Calculated properties

DFT (r2SCAN) gives $\mathrm{Al_{i}}$ diffusion in titanium monosilicide (TiSi) [Pnma, No. 62] (axes b < c < a) (remark: not checked against measurements) a migration barrier (along [100]) of 2.25 eV, a migration barrier (in all three dimensions) of 2.30 eV, a solution energy at the highest saddle (against bulk Al) of 6.56 eV, an energy of the true interstitial above the lowest form, where it takes a host atom's site of 0.52 eV and a migration barrier as a true interstitial, never resting on a host atom's site of 1.77 eV.

r2SCAN-D4/SMD//B3LYP-D4 with no outer waters and a literature proton hydration energy gives the aqueous equilibrium [Cr(HSO4)(H2O)5]²⁺ ⇌ [Cr(SO4)(H2O)5]⁺ + H⁺ (ligand, in any protonation state: sulfate) (remark: the same calculation in ωB97M-V/SMD missed its lab check; the method's mean absolute error on like measurements is 4.0 log units) a pKa at 25 °C of -10.6.

r2SCAN with half a core hole gives an O atom (neighbours Ga at 1.82 Å (which has 3 O), Ga at 1.89 Å (5 O), In at 2.10 Å (6 O); 2.7 Å from the defect) at an O vacancy (charge 0; the missing O was bonded to 3 Ga; nearest metals Ga at 1.4 Å, Ga at 1.6 Å, Ga at 2.3 Å, In at 3.2 Å and In at 3.7 Å) in amorphous In-Ga oxide (In:Ga = 1:2) (remark: such values missed their lab check; a learned potential made the glass; includes a lasting rearrangement of the glass) a shift of the onset of the O K-edge absorption (relative to the same atom without the defect) of -0.24 eV and a shift of the centroid of the O K-edge absorption (relative to the same atom without the defect) of 0.20 eV.

RPBE predicts that Ar at the Σ11 (332)[1-10] symmetric tilt grain boundary in bcc Mo (one solute atom per 0.93 nm²) (remark: only its sign in r2SCAN was checked against measurements) has a Rice-Wang change in the work of separation per solute atom (negative if embrittling) (solute left where the cleavage finds it) of -5.64 eV.

DFT (r2SCAN) gives an O atom (bonded to 1 Ga and 2 Zn; 3.42 Å from the defect) at an O vacancy (charge +2; the missing O was bonded to 1 In, 1 Ga and 2 Zn; nearest metals Zn at 2.1 Å, Zn at 2.3 Å, Ga at 2.3 Å, In at 2.6 Å and Ga at 2.9 Å) in amorphous In-Ga-Zn oxide (In:Ga:Zn = 1:1:4) (remark: not checked against measurements; a learned potential made the glass; without the cell's charged background, about 0.2 eV higher per unit of positive charge; with the core hole its sign may differ) an initial-state O 1s binding-energy shift (relative to its element's mean in the defect-free film) of 0.23 eV and an initial-state O 1s binding-energy shift (relative to the same atom without the defect) of 0.12 eV.

HSE06 (partly with r2SCAN force constants) + T-matrix gives aluminum in an interstitial position ($\mathrm{Al_{i}}$) in silicon (Si) (defect charge +2, spin magnetic moment 1 μ$_B$) (remark: not checked against measurements; leaves out scattering by the defect's spin or reorientation) a lowest resonant phonon-scattering frequency (sharp or broad, from the scattering phase shifts) of 7.0 THz.

ωB97X-D3(BJ) gives gaseous Sc(CH3CH2O)Br2 a dipole moment of 3.84 D.

DFT (r2SCAN) predicts that an O atom (bonded to 2 In and 2 Ga; 2.82 Å from the defect) at interstitial H (charge -1; as a hydroxyl; nearest metals Ga at 2.6 Å, In at 2.6 Å, In at 2.6 Å, Ga at 3.1 Å and In at 3.2 Å) in a-In-Ga-O (cation ratio In:Ga = 1:1) (remark: such values missed their lab check; a learned potential made the glass; it may ionize in a larger cell; metals trap two of the electrons, and in HSE06 such forms are almost never as stable as charge +1; includes a lasting rearrangement of the glass) has a quadrupole coupling C_Q of ¹⁷O of 2.08 MHz and a field-gradient asymmetry η of 0.54.

PBEsol on HSE06 geometries predicts that a complex of a magnesium atom occupying a hafnium lattice site and a scandium atom occupying a hafnium lattice site ($\mathrm{Mg_{Hf}}$–$\mathrm{Sc_{Hf}}$) in o-hafnium oxide [Pca2$_1$, No. 29] (charge 0, spin 1/2, about C1 symmetry, nucleus: Hf with 7 O at 2.07 to 2.23 Å, 2.12 Å from the atom with the most spin) (remark: a lower, rearranged state exists; the electron may be partly the host's own; the isotropic part lacks core polarization) has an isotropic ¹⁷⁷Hf hyperfine coupling a of -14.5 MHz and an axial ¹⁷⁷Hf hyperfine coupling b (A∥ = a + 2b) of -0.45 MHz.

transition-state theory with Eckart tunneling on r2SCAN-D4//ωB97X-D3(BJ) predicts that the bimolecular gas-phase exchange Ti(CH$_3$)$_2$Cl$_2$ + Al(CH$_3$)$_3$ → Ti(CH$_3$)$_3$Cl + Al(CH$_3$)$_2$Cl (remark: not checked against measurements; a lower saddle may exist; overstated, as the saddle lies below the reactants) has a log10 of the rate constant in cm³ molecule⁻¹ s⁻¹ (100 °C, high-pressure limit) of -12.2, a log10 of the rate constant in cm³ molecule⁻¹ s⁻¹ (200 °C, high-pressure limit) of -12.7, a log10 of the rate constant in cm³ molecule⁻¹ s⁻¹ (300 °C, high-pressure limit) of -13.0 and a log10 of the rate constant in cm³ molecule⁻¹ s⁻¹ (400 °C, high-pressure limit) of -13.3.

rev-vdW-DF2 gives a bilayer of PtSSe (S-Pt-Se from the bottom) on GaS in AbbA CbA stacking (sites lettered from the bottom, anions in capitals, strained to a common lattice) (remark: not checked against measurements) a valence band maximum relative to the vacuum above of -5.384 eV and a conduction band minimum relative to the vacuum above of -4.272 eV.

collision-limit rate theory on CCSD(T)//ωB97X-D3(BJ) gives the gas-phase reaction HfF$_4$ + H$_2$O$_2$ → Hf(OOH)F$_3$ + HF (remark: the same calculation in ωB97M-V missed its lab check on rates; no saddle was found, and the real rate may be far lower) a log10 of an upper bound on the rate constant in cm³ molecule⁻¹ s⁻¹ (100 °C, high-pressure limit) of -12.2, a log10 of an upper bound on the rate constant in cm³ molecule⁻¹ s⁻¹ (200 °C, high-pressure limit) of -11.6, a log10 of an upper bound on the rate constant in cm³ molecule⁻¹ s⁻¹ (300 °C, high-pressure limit) of -11.2 and a log10 of an upper bound on the rate constant in cm³ molecule⁻¹ s⁻¹ (400 °C, high-pressure limit) of -10.9.

r2SCAN with a full core hole gives an O atom (neighbours Zn at 1.91 Å (which has 4 O), Zn at 1.92 Å (4 O), Zn at 1.99 Å (5 O), Zn at 2.05 Å (4 O)) in a-Ga-Zn-O (cation ratio Ga:Zn = 1:5) (melt-quench model no. 6, without defects, 1 eV smearing, energy calibration from the experimental ZnO peak position) (remark: not checked against measurements; a learned potential made the glass) a peak cross-section of the O K-edge absorption (1st of 3 peaks) of 0.95 Mb, a peak cross-section of the O K-edge absorption (2nd of 3 peaks) of 0.65 Mb and a peak cross-section of the O K-edge absorption (3rd of 3 peaks) of 0.51 Mb.

r2SCAN+rVV10 predicts that the band of the Mo-O stretch of O bonded to Ga and Mo (mixed with the Ga-O stretch of O bonded to Ga and Mo; one mode per cell) at the reacting site after the step O-H* + MoO2Cl2 → O-MoO2Cl* + HCl on GaAs(110), with one OH on each top Ga and one H on each top As (1.4 nm² cell) (remark: not checked against measurements; the product may have lower forms) has an infrared intensity (per cell, field normal to the surface) of 110 km/mol.

RPBE on r2SCAN geometries predicts that a recoiling N atom in BN [F-43m] (bonded to 4 B, 184-atom cell at 0 K, kicked along [0.32 -0.48 1], 26° from pointing at a bonded neighbour, on a line that passes 0.6 Å from the N atom 4.4 Å ahead, one trajectory after a recoil of 56.3 eV) (remark: not checked against measurements) has an energy stored in the relaxed damage of 15.19 eV.

RPBE-D3//r2SCAN+rVV10 predicts that aniline adsorbed on GaN(0001), with three Cl for every four top Ga atoms (molecular adsorbate, areal density 0.95 nm⁻²) (remark: not checked against measurements; the slab has an unscreened polarization field; a bond of the surface opens) has an adsorption energy (negative if bound) of -0.55 eV.

hybrid DFT (HSE06) gives an O atom (bonded to 2 Si at 1.60 to 1.68 Å with an angle of 137°; 1.6 Å from the defect's centre; 0.2 Å into the Si from the interface) at a Si dangling bond (backed by two Si and one O) (charge +1; 1.1 Å into the Si from the interface) in a stack of HfSiO$_4$/Si(001) (remark: one small model of the interface) an intrinsic-atomic-orbital (IAO) charge of O (ground state) of -0.88 e.

RPBE//rev-vdW-DF2 predicts that the reaction Rh(EtCp)(cod)* → Rh(EtCp)* + cod* on Rh(111) precovered with 5.7 CO per nm² (1.57 nm² cell, cod: 1,5-cyclooctadiene) (remark: the barrier may be too high, as the path starts above the reactants' lowest state; DFT didn't follow the whole path) has an activation barrier from the adsorbed reactant of 2.45 eV.

r2SCAN+rVV10 predicts that B2H6 adsorbed on α-cristobalite SiO2(101) with 4.9 F per nm² (coverage 0.61 per nm², intact) has a deformation energy of the surface of 0.00 eV, a deformation energy of the adsorbate of 0.00 eV, an interaction energy of the deformed adsorbate and surface of -0.25 eV and a nonlocal dispersion term of the adsorption energy of -0.15 eV.

rev-vdW-DF2 gives SiH2Cl adsorbed on Si-terminated Mo3Si(110) precovered with 17.7 F per nm² (1.35 nm² cell) (remark: this method missed its lab check on clean surfaces; the surface itself rearranges) a formation energy (against SiH4(g), HCl(g) and H2(g)) of 0.63 eV and a change in adsorption energy from the clean surface (positive if weaker) of 2.61 eV.

PBEsol on r2SCAN geometries predicts that an extra Y atom in amorphous Ni50Ta50 (relaxed from the largest voids, mean over sites) (remark: not checked against measurements; a learned potential made the glass; other atoms move most in some hops) has a solution energy at the easiest hop's saddle (against bulk Y) of 3.44 eV.

PW6B95-D3(BJ)//ωB97X-D3(BJ) gives the bimolecular gas-phase exchange NbBr$_5$ + SiH(CH$_3$)$_3$ → NbHBr$_4$ + SiBr(CH$_3$)$_3$ (remark: not checked against measurements) an activation enthalpy at 298 K (from separated reactants, singlet path) of 30.9 kJ/mol.

rev-vdW-DF2 gives the reaction Al(EtCp)Cl2* → Al(EtCp)Cl* + Cl* on Al-terminated NiAl(100) (remark: this method puts whole depositions too far uphill; an adsorbate's ring lies on the surface, and has nearly left its metal) a reaction energy (each species adsorbed separately) of -0.15 eV.

PBE0-D3(BJ)//ωB97X-D3(BJ) gives the gas-phase electron-impact dissociative ionization Fe(CO)$_4$(N$_2$) + e⁻ → N$_2$⁺ + Fe(CO)$_4$ + 2e⁻ (remark: the double hybrid and the other functionals disagree; a ground state's spin is unsure) a thermochemical threshold energy at 0 K of 16.20 eV.

ωB97M-V//ωB97X-D3(BJ) predicts that gaseous Ru(vtms)(CO)4 (name: tetracarbonyl(vinyltrimethylsilane)ruthenium) (remark: not checked against measurements) has a vertical ionization energy of 7.97 eV, an adiabatic ionization energy of 7.13 eV, an adiabatic electron affinity of 0.62 eV and an anion vertical detachment energy of 1.75 eV.

DFT (r2SCAN) gives an O atom (bonded to 2 In and 2 Zn; 3.12 Å from the defect) at interstitial H (charge +1; as a hydroxyl; nearest metals Zn at 2.2 Å, Zn at 2.5 Å, In at 2.7 Å, In at 2.8 Å and Zn at 2.8 Å) in a-In-Zn-O (cation ratio In:Zn = 1:3) (remark: such values missed their lab check; a learned potential made the glass) a quadrupole coupling C_Q of ¹⁷O of 1.56 MHz and a field-gradient asymmetry η of 0.63.

rev-vdW-DF2 predicts that O(ads) on the Si-terminated (10$\bar{1}$2) face of NbSi$_2$ (O coverage 9.8 atoms/nm² (10 per cell), most weakly bound adatom at its most stable site, the rest staying adsorbed) (remark: the layer reconstructs the surface, and other reconstructions may be lower; metastable, as a structure with one of the layer's atoms under the surface lies lower) has a largest displacement of a host atom (in the cell, from all its O atoms together) of 1.23 Å and a strain energy of the host lattice (in the cell, from all its O atoms together) of 4.41 eV.

r2SCAN+rVV10 gives a neutral P atom on Si's site in clean Si(001)-2×1, strained by +1.5% in its plane (lateral cell size 2.44 nm²) (remark: its k-points omit Γ, so the gap may be too wide; the reference's carrier lies at the surface, so it depends on that one's depth) a highest occupied level of the slab (with P in the top atomic layer, relative to vacuum) of -5.27 eV, a lowest unoccupied level of the slab (with P in the top atomic layer, relative to vacuum) of -4.82 eV, a highest occupied level of the slab (with P in the second atomic layer, relative to vacuum) of -5.11 eV and a lowest unoccupied level of the slab (with P in the second atomic layer, relative to vacuum) of -4.86 eV.

DFT (r2SCAN) gives vacancy-mediated cadmium diffusion in trinickel silicide (Ni$_3$Si) [Pm$\bar{3}$m, No. 221] (replacing nickel, with a nickel-site vacancy as its partner) (remark: this method missed its lab check; an upper bound) an activation energy of diffusion at a fixed vacancy concentration of 0.84 eV.

ωB97M-V//ωB97X-D3(BJ) predicts that the gas-phase ion-pair formation e⁻ + AlMe2(iPr-amd) → AlMe2⁺ + iPr-amd⁻ + e⁻ (iPr-amd: N,N'-diisopropylacetamidinato) (remark: not checked against measurements) has a thermochemical threshold energy at 0 K of 9.42 eV.

r2SCAN+rVV10 gives a free-standing (101) slab of polar orthorhombic (Pca21) ZrO$_2$ with 8 cation layers (polarization along c, per 37 Å² cell: 2 H$_2$O on each side, 1 H⁺ removed from the positive side and added to the negative side) (remark: not checked against measurements; the bare film is only metastable) an energy change from the bare film (per cell, taking up H2O, negative if favorable) of -8.361 eV.

DD-RSH-CAM predicts that an iridium atom occupying a beryllium lattice site ($\mathrm{Ir_{Be}}$) in wurtzite beryllium oxide [P6$_3$mc, No. 186] has a distance from the Ir atom to its nearest neighbour, O (charge -3) of 1.98 Å, a displacement of the Ir atom from the lattice site (charge -3) of 0.56 Å, a distance from the Ir atom to its nearest neighbour, O (charge -5) of 2.16 Å and a displacement of the Ir atom from the lattice site (charge -5) of 0.05 Å.